First-principles data

At the HLE17 level, YSc2In3TeS5 (Cm) (remark: doubtful) shows a CBM effective mass of 1.01 m0.
At the HSE06+D3(BJ) level, Si3GeS4Se4 (P1, No. 1) shows a CBM effective mass of 0.76 m0.
At the DFT (PBEsol) level, Y2Se2Te (Immm, No. 71) shows a CBM effective mass of 0.35 m0.
According to optB86b-vdW, ScSbSe3 (P2_1/m, No. 11) has a CBM effective mass of 0.72 m0.
According to SG4, ZnCdTi4O10 (Amm2, No. 38) (remark: doubtful) has a CBM effective mass of 1.54 m0.
According to TASK, La5LiS8 (I-4, No. 82) has a CBM effective mass of 0.73 m0.
At the r2SCAN+rVV10 level, CaReBr5Cl (P1, No. 1) (remark: not the ground state; doubtful) shows a CBM effective mass of 1.66 m0.
According to r2SCAN meta-GGA, SnHfO3 (P2_1/m, No. 11) (remark: doubtful) has a CBM effective mass of 1.05 m0.